Computed values

DFT (PBE) predicts that D03 Fe3Co has a heat of formation of -0.04 eV/atom.
DFT (PBE) predicts that L10 MnPd (space group P4/mmm) has a N(E) within ~0.4 eV of EF of 0.466 states/eV per atom and a largest local spin magnetic moment μ_spin of 3.828 Bohr magnetons. In experiments on MnPd (CuAuI type, P4/mmm), the ordered moment is 4.4 μB (for Mn, 298 K, neutron diffraction).
optB88-vdW gives rock-salt zirconium(IV) carbide(001) surface (9.4 Å thick film) a N(E) within ~0.2 eV of EF of 0.180 states/eV per atom.
DFT (PBEsol) gives a 2D sheet of GeSe (germanium(II) selenide) a lattice parameter a of 3.942 Å, a unit-cell edge length b of 4.051 Å and a distance between the outermost atomic planes of 2.657 Å.
PBE+D3(BJ) gives InGa2N3 (space group Cm) a calculated direct gap Eg,dir of 0.623 eV.
r2SCAN meta-GGA gives a C_As center (next to 1 Sn and 3 Zn) in ZnSnAs2 (zinc tin diarsenide) (space group R3m) (1 in every 14 substituted) a N(E) within ~0.4 eV of EF of 0.158 states/eV per atom.
r2SCAN meta-GGA predicts that Ge2 Ni1 Pd1(100) surface (space group Pmn21) (8.8 Å thick film) has a workfunction of 4.67 eV.
MACE-MPA-0 (machine-learned potential) predicts that La3 Mg1(111) surface (space group Pm-3m) (14.5 Å thick film) has a surface formation energy of 0.62 J/m^2.
DFT (PBE) predicts that N2 Ti1 Zr1(110) surface (space group P4/mmm) (8.9 Å thick film) has a workfunction of 2.30 eV.
r2SCAN meta-GGA predicts that a S_Sb center in Cu1 Sb1 Sr1 (space group P63/mmc) (1 in every 8 substituted) (remark: doubtful) has a N(E) within ~0.4 eV of EF of 0.234 states/eV per atom.
DFT-LDA predicts that 3R-niobium(IV) selenide (space group R3m) has a N(E) within ~0.2 eV of EF of 0.874 states/eV per atom and an average electron speed at the Fermi level of 2.616 10⁵ m/s.
DFT (PBEsol) gives a Br_Cl center in a sheet of ZrNCl (zirconium chloronitride) (1 in every 8 substituted) (remark: doubtful) a CBM depth below vacuum of 4.65 eV.
DFT (PBEsol) gives As2 Ga5 P1 Sb2(11-20) surface (space group R3m) (4.1 Å thick film) an ionisation energy of 5.12 eV.
PBEsol+U gives an Al_Ni center in F6 Ni1 Zr1 (space group Fm-3m) (1 in every 4 substituted) a net spin magnetization integrated over the cell of 5 Bohr magnetons and a largest local spin magnetic moment μ_spin of 1.590 Bohr magnetons.
DFT (PBEsol) predicts that a 2D sheet of Ga2 Se1 Te1 (remark: doubtful) has a CBM depth below vacuum of 4.07 eV.
vdW-DF-cx predicts that a sheet of SnPtSSe3 (space group Pm) (1 layer) has a cleavage energy Ecl of 0.43 J/m^2.